Computed values

crystal  space group  system  theory  remark  E_surf [J m⁻²]
Mg2Rh2Zn(100) surface  P4/mbm  12.9 Å film  HSE12s  doubtful: it includes the strain energy of another functional's geometry  1.66
trigonal K2SiH6(11-20) surface  -  10.6 Å film  GGA-PBEsol  -  0.42
TaNb2Co9(0001) surface  R-3m  12.3 Å film  GGA-PBEsol  -  2.94
Sc5Rh6Ga  Immm  (001) surface, 6.7 Å film  HSE  doubtful: it includes the strain energy of another functional's geometry  1.88
K2N2F(010) surface  C2/m  3.8 Å film  r²SCAN  -  0.31
MgCu5  C2/m  (110) surface, 10.0 Å film  PET-MAD-S 1.6 (machine-learned potential)  -  1.68
PdNi2P(001) surface  Cmcm  13.0 Å film  HSE  doubtful: it includes the strain energy of another functional's geometry  1.89
TaV2N(010) surface  C2/m  8.7 Å film  DFT-LDA  doubtful: it includes the strain energy of another functional's geometry  2.87
B-Ta2O5(001) surface  -  13.4 Å film  HSE  -  1.64
ZrNbRu2(110) surface  Fm-3m  9.0 Å film  rev-vdW-DF2  doubtful: it includes the strain energy of another functional's geometry  2.14
Rh2Pt  I4/mmm  (001) surface, 11.5 Å film  HSE  doubtful: it includes the strain energy of another functional's geometry  2.92
La2NiCuGe2(11-20) surface  P-6m2  6.2 Å film  SevenNet-l3i5 (machine-learned potential)  -  1.11